{"compound": "AlAs (001) contacted by CoGa₃", "method": "r2SCAN with HSE06 band edges", "remark": "this method failed its lab check", "n-type SBH [eV]": 0.77, "p-type SBH [eV]": 1.22}
{"compound": "Al0.3125Ga0.6875P/AlAs0.4375P0.5625 on AlP(001)", "method": "HSE06+SOC", "conduction band offset (second layer relative to the first layer) [eV]": -0.349, "valence band offset (first layer relative to the second layer) [eV]": 0.073, "calculated energy gap of the first layer [eV]": 2.195, "calculated energy gap of the second layer [eV]": 1.919}
{"compound": "In₀.₆₂₅Al₀.₁₂₅Ga₀.₂₅As/Ga₀.₁₂₅In₀.₈₇₅P heterostructure, pseudomorphic on InP(001)", "method": "HSE06+SOC", "conduction band offset (second layer relative to the first layer) [eV]": 0.253, "valence band offset (first layer relative to the second layer) [eV]": 0.363, "calculated energy gap of the first layer [eV]": 0.730, "calculated energy gap of the second layer [eV]": 1.345}
{"compound": "hexagonal MoS₂ (0001)/SrN₂O₆ (111) junction", "method": "r2SCAN+rVV10", "ideal work of separation (W_sep) [J/m2]": 0.20, "minimum distance across the interface d_min [Å]": 3.08, "dipole potential step across the interface [eV]": 0.01}
{"compound": "AlGaSb₂ (001) contacted by LaSi₂", "method": "r2SCAN with HSE06 band edges", "remark": "this method failed a lab check: a barrier's change between two contacts on one III–V crystal; this method failed a lab check: a barrier's change between two nitrides or other such compounds on Si or Ge", "n-type SBH [eV]": 0.02, "p-type SBH [eV]": 0.83}
{"compound": "Rb₃AuO (110)/Bi₂Al₄O₉ (010) junction", "method": "r2SCAN+rVV10", "ideal work of separation (W_sep) [J/m2]": 1.40, "minimum distance across the interface d_min [Å]": 2.07, "dipole potential step across the interface [eV]": -1.89}
{"compound": "Cmcm ScGe2(001) on P4/mmm K2PdCl4(111)", "method": "r2SCAN+rVV10", "remark": "this method failed a lab check: work of separation", "ideal work of separation (W_sep) [J/m2]": 1.13}
{"compound": "YSb (100)/Ta₃Al₂C (100) junction", "method": "r2SCAN+rVV10", "minimum distance across the interface d_min [Å]": 2.26, "work function of the film minus that of the substrate [eV]": -0.13}